DFT results

With GGA-PBEsol, we obtain for C at a vacancy of Pt near Pt on Al's site in trigonal Al3Pt2 (P-3m1) (one Al(2d) atom replaced) (remark: not checked against measurements) a formation energy relative to that of off-center C on Al's site, at the 2d Al site of -0.54 eV.